Calculated properties

Within PBE0-D3(BJ) on r2SCAN+rVV10 geometries, the reaction Si-CH3 + CH3OH → Si-OCH3 + CH4 of one molecule with one Si-CH3 bond in amorphous porous organosilicate (SiCOH) with a 2:3 molar ratio of methyl groups to silicon (Si27C18O45H54 structural model) (at one 1.84 Å bond picked for a low transition state, with the attacked Si bonded to 3 O and 1 C, and the leaving C to 3 H and 1 Si at angles of 110°, 111° and 111° to the bond) (remark: the same calculation in r2SCAN+rVV10 missed its lab check on reaction energies; the glass is a bond-switching model) is found to have a reaction energy (from the free gas and the empty glass, with the by-product removed to the gas, negative if favourable) of -1.16 eV. The reaction O-H* + Zr(NMe2)4 → O-Zr(NMe2)3* + HNMe2 (first ligand exchange) on hydroxylated anatase TiO2(001) with 4.7 terminal OH/nm² (1.28 nm² cell) was studied in ωB97M-V//r2SCAN+rVV10 (remark: not checked against measurements; other bonds change too), where its reaction energy (from the separated reactants to the separated products) equals -2.88 eV, its reaction energy (from the separated reactants to the adsorbed products, before desorption) equals -3.86 eV and its desorption energy of the gaseous product equals 0.98 eV. Within RPBE//rev-vdW-DF2, the reaction Co(CO)(NO)* → Co(NO)* + CO* on the Al/Co termination of CoAl(110) precovered by O at 11.0 per nm² (0.91 nm² cell) (remark: this method puts whole depositions too far uphill; the surface itself rearranges; may include the slab's own magnetism; the layer rearranges into a higher form than its reference, and a lower one may exist) is found to have a reaction energy (each species adsorbed separately) of -0.88 eV. the reaction CH2C(O)CHCCH* → CH2C(O)CHCC* + H* on Al/Ru-terminated RuAl(110) was studied in r2SCAN+rVV10//rev-vdW-DF2 (remark: not checked against measurements; the slab's lower magnetic state isn't used), where its reaction energy (each species adsorbed separately) equals -0.34 eV. Within RPBE//rev-vdW-DF2, the elementary step CH3OH* → CH3O* + H* on the Ru(0001) surface precovered by 1.9 chd nm⁻² (1.59 nm² cell, chd: 1,3-cyclohexadiene) (remark: not checked against measurements) is found to have a reaction energy (each species adsorbed separately) of -0.48 eV. Within r2SCAN+rVV10//rev-vdW-DF2, the Langmuir–Hinshelwood step Ti(CH3)Cl3(a) + Si(a) → Ti(CH3)Cl2(a) + SiCl(a) on the Si/Ti-terminated (0001) face of Ti5Si3 (remark: this method puts whole depositions too far uphill; run without spin, with rev-vdW-DF2's change with spin added; the program warned about an electronic state) is found to have a reaction energy (each species adsorbed separately) of -0.38 eV. the reaction CHCHCC* → C2H2* + C2* on Al/Cu-terminated η2-CuAl(001) (axes b < c < a) was studied in RPBE//rev-vdW-DF2 (remark: not checked against measurements), where its reaction energy (each species adsorbed separately) equals 0.51 eV. The reaction H* + H* → H2(g) (recombinative desorption) at two bonded surface atoms (Al-H and As-H) on otherwise clean GaAs(110) (1.35 nm² cell) was studied in HSE06-D3(BJ)//r2SCAN+rVV10 (remark: not checked against measurements), where its reaction energy (to the separated products) equals 0.35 eV, its reaction energy (to the adsorbed products, before desorption) equals 0.20 eV and its desorption energy of the gaseous product equals 0.15 eV. Within rev-vdW-DF2, the reaction Sc(cyclo[C(CH2)CHCHCHCH])(MeCp)2* → Sc(MeCp)2* + cyclo[C(CH2)CHCHCHCH]* on Sc/Si-terminated ScSi(010) (axes c < a < b) (remark: this method puts whole depositions too far uphill; an adsorbate's ring lies on the surface, and has nearly left its metal) is found to have a reaction energy (each species adsorbed separately) of -0.33 eV. Within optB88-vdW//rev-vdW-DF2, Zr(CH3)2* → Zr(CH2)(CH3)* + H* over the clean Al-terminated D023-ZrAl3(110) surface (remark: this method puts whole depositions too far uphill) is found to have a reaction energy (each species adsorbed separately) of 0.10 eV. the reaction MoH* → Mo* + H* on Mo/Si-terminated tetragonal MoSi2(110) was studied in RPBE//rev-vdW-DF2 (remark: this method puts whole depositions too far uphill), where its reaction energy (each species adsorbed separately) equals 0.32 eV. Within r2SCAN+rVV10//rev-vdW-DF2, the decomposition of surface-bound PFO to surface-bound PF and oxygen adatom on Pt(111) (remark: not checked against measurements) is found to have a reaction energy (each species adsorbed separately) of 0.59 eV. Within PBE0-D3(BJ) on r2SCAN+rVV10 geometries, the reaction Si-O + CH3OH → Si-OCH3 + H-O of one molecule with one Si-O bond in amorphous HfSiO4 (at one 1.59 Å bond picked for a low product, with the attacked Si bonded to 4 O, and the leaving O to 1 Si and 1 Hf at an angle of 103° to the bond) (remark: the same calculation in r2SCAN+rVV10 missed its lab check on reaction energies; a learned potential made the glass; other bonds change too; the search is unsure in glasses with a metal) is found to have a reaction energy (from the free gas and the empty glass, negative if favourable) of -0.93 eV. the dissociation of adsorbed CH3CH into adsorbed CH2CH and H on the Hf/N-terminated HfN(100) surface was studied in rev-vdW-DF2 (remark: not checked against measurements), where its reaction energy (each species adsorbed separately) equals -0.22 eV. Within r2SCAN on r2SCAN+rVV10 geometries, the reaction Si-O + HCl → Si-Cl + H-O of one molecule with one Si-O bond in Hf2Si2O5N2 (amorphous) (at one 1.7 Å bond picked as typical, with the attacked Si bonded to 3 O and 1 N, and the leaving O to 2 Si and 1 Hf at angles of 121° and 127° to the bond) (remark: the same calculation in r2SCAN+rVV10 missed its lab check on reaction energies; a learned potential made the glass; other bonds change too; the search is unsure in glasses with a metal; the molecule splits at another bond first) is found to have a reaction energy (from the free gas and the empty glass, negative if favourable) of 3.27 eV. the elementary step RhO(CH2CHCHCH2)* + * → RhO* + CH2CHCHCH2* on Rh(100) was studied in r2SCAN+rVV10//rev-vdW-DF2 (remark: this method puts whole depositions too far uphill), where its reaction energy (each species adsorbed separately) equals -0.03 eV. Within r2SCAN+rVV10//rev-vdW-DF2, the elementary step CHCHCCHC* + * → CHCCHC* + CH* on Ir(100) (remark: not checked against measurements) is found to have a reaction energy (each species adsorbed separately) of -0.44 eV. the surface reaction MoBr(ads) → Mo(ads) + Br(ads) on Mo(111) was studied in RPBE//rev-vdW-DF2 (remark: this method puts whole depositions too far uphill), where its reaction energy (each species adsorbed separately) equals 0.13 eV. The etch step (*Ge)2SiCl2 → the surface without it + SiCl2(g) (SiCl2 leaving; once the site has reacted with 1 Cl2) on (100) surface of Si0.5Ge0.5 in the 2×1 reconstruction with one Cl at each end of every dimer (at the Si that starts bonded to Cl at 2.03, Cl at 2.09, Ge at 2.37 and Ge at 2.43 Å, whose 2.37 Å bond breaks, whose 2.43 Å bond breaks, 1.22 nm² cell) was studied in RPBE//r2SCAN+rVV10 (remark: r2SCAN+rVV10 missed its lab check on desorption; includes the strain of a crowded layer; one random arrangement of the alloy), where its reaction energy (to the separated products) equals -0.63 eV. The etch step (*O)2SiF2 + HF(g) + H2O(g) → (*O)SiF3 + *OH + H2O(g) (HF breaking the Si-O back bond, with H2O as the proton's relay; once the site has reacted with 1 HF) on amorphous SiO2 with a surface concentration of 1.4 free –OH sites/nm² (at the Si that starts bonded to F at 1.58, F at 1.58, O at 1.59 and O at 1.61 Å, whose 1.61 Å bond breaks, 1.45 nm² cell) was studied in HSE06-D3(BJ)//r2SCAN+rVV10 (remark: not checked against measurements; one patch of a glass that a learned potential made; one site of one small amorphous model; other bonds change too; the surface is metastable, as it has a lower form), where its reaction energy (from the separated reactants to the separated products) equals -0.83 eV and its desorption energy of the gaseous product equals 0.54 eV. Within HSE06-D3(BJ)//r2SCAN+rVV10 with a ωB97M-V cluster correction, the etch step (*Si)2SiBr2 + Br(g) → (*Si)SiBr3 + *Si• (Br• breaking the Si-Si back bond; once the site has reacted with 1 HBr) on Si(100)-(2×1), with one H on each dimer atom (1.18 nm² cell) (remark: not checked against measurements; the path was followed in a higher electronic state; without the halogen atom's spin-orbit coupling) is found to have a reaction energy (from the separated reactants to the product) of -1.17 eV. Within PBE0-D3(BJ) on r2SCAN+rVV10 geometries, the reaction Si-C + H2S → Si-SH + H-C of one molecule with one Si-C bond in a-SiC:H (42 at.% H, Si40C44H60) (lowest found in a search over such bonds) (remark: the same calculation in r2SCAN+rVV10 missed its lab check on reaction energies; the glass is a bond-switching model) is found to have a reaction energy (from the free gas and the empty glass, negative if favourable) of -1.21 eV. Within rev-vdW-DF2//r2SCAN+rVV10, the etch step (*N)2SiCl2 + HF(g) → (*N)SiCl2F + *NH (HF breaking the Si-N back bond; once the site has reacted with 1 HCl; the site also has a dative bond to *NH2) on β-Si3N4(0001) surface with 6.0 Cl atoms and 6.0 NH groups per nm² (1.50 nm² cell) (remark: not checked against measurements; other bonds change too) is found to have a reaction energy (from the separated reactants to the product, at the best site found) of -2.02 eV. Within r2SCAN+rVV10//rev-vdW-DF2, the reaction WOCl4* → WOCl3* + Cl* on Si-terminated tetragonal WSi2(112) precovered with 14.5 Si per nm² (1.24 nm² cell) (remark: this method puts whole depositions too far uphill; the surface itself rearranges; the layer rearranges into a lower form than its reference; the search may have missed a lower arrangement of the layer) is found to have a reaction energy (each species adsorbed separately) of -1.23 eV. Within RPBE//rev-vdW-DF2, the reaction CH3C(CH2)NH2* → CH2C(CH2)NH2* + H* on Al-terminated NiAl(100) (remark: not checked against measurements) is found to have a reaction energy (each species adsorbed separately) of 0.11 eV. Within r2SCAN+rVV10, the reaction P-O + CH3OH → P-OCH3 + H-O of one molecule with one P-O bond in borophosphosilicate glass with three B and two P to 14 Si (modelled as Si28B6P4O75) (at one 1.56 Å bond picked for a low transition state, with the attacked P bonded to 4 O, and the leaving O to 1 P and 1 Si at an angle of 147° to the bond) (remark: this method missed its lab check on reaction energies; the glass is a bond-switching model) is found to have a reaction energy (from the free gas and the empty glass, negative if favourable) of -0.68 eV. Within rev-vdW-DF2//r2SCAN+rVV10, the reaction O-H* + O-Si(SiCl3)Cl2* → (O)2Si(SiCl3)Cl* + HCl (later ligand exchange; following O-H* + Si2Cl6 → O-Si(SiCl3)Cl2* + HCl; the grafted Si is bonded to one OH of the surface; SiCl3 = trichlorosilyl) on hydroxylated HfO2(-111) of the monoclinic phase, with 2.3 terminal and 2.3 bridging OH groups per nm² (1.31 nm² cell) (remark: not checked against measurements; a surface group had already gained or lost an atom, unlike in the equation; the starting fragment isn't quite the equation's) is found to have a reaction energy (to the separated products) of 0.84 eV. Within ωB97M-V//r2SCAN+rVV10, the ligand transfer F* + Al(C2H5)3 → C2H5* + AlF(C2H5)2, which hands C2H5 to a top Al atom (originally bonded to 6 F) on sixfold-coordinated site on the α-AlF3 (01-12) surface (1.92 nm² cell) (remark: not checked against measurements; the product has a lower form) is found to have a reaction energy (from the separated reactants to the separated products) of 0.86 eV and a desorption energy of the gaseous product of 2.36 eV. the reaction Ta(CH3O)3(NH)* + H* → Ta(CH3O)2(NH)* + CH3OH* on N-terminated ε-TaN(10-11) was studied in RPBE//rev-vdW-DF2 (remark: this method puts whole depositions too far uphill), where its reaction energy (each species adsorbed separately) equals 0.52 eV. Al(CH3)3* → Al(CH3)2* + CH3* on Al/Al3Ti(110) (Al-terminated substrate, 17.1 added Al/nm²) (1.4 nm² cell) was studied in rev-vdW-DF2 (remark: this method puts whole depositions too far uphill), where its reaction energy (each species adsorbed separately) equals -0.10 eV. Within RPBE//rev-vdW-DF2, the dissociation of adsorbed CCH2NH2 into adsorbed CCHNH2 and H on the Co/Si-terminated CoSi2(110) surface (remark: not checked against measurements) is found to have a reaction energy (each species adsorbed separately) of 0.08 eV. Within rev-vdW-DF2, Si2H6* → 2 SiH3* on I-precovered, Si-terminated TaSi2(10-12) (6.5 I nm⁻²) (1.53 nm² cell) (remark: not checked against measurements; the surface itself rearranges; an adsorbed state may be short-lived; the layer rearranges into a higher form than its reference, and a lower one may exist; the search may have missed a lower arrangement of the layer) is found to have a reaction energy (each species adsorbed separately) of 1.30 eV.